When monoclinic SrRhPdBi2 (space group P2_1/m, monoclinic) is calculated with r²SCAN+rVV10, the ε1 at 633 nm is -4.1 and the imaginary part of the dielectric function at 633 nm is 7.9.
We ran DFT (r2SCAN) on orthorhombic SrMgZnAl2 (space group Imm2, orthorhombic) and found that its ε1 at 633 nm is -0.27 and its imaginary part of the dielectric function at 633 nm is 29.
We ran DFT (r2SCAN) on hexagonal Zr3Ti3SiAs2 (space group P-62m, hexagonal) and found that its ε1 at 633 nm is -7.4 and its imaginary part of the dielectric function at 633 nm is 25.
When hexagonal ordered HfSb0.5As0.5 (space group P6_3/mmc, hexagonal) is calculated with DFT (r2SCAN), the ε1 at 633 nm is 4.6 and the imaginary part of the dielectric function at 633 nm is 16.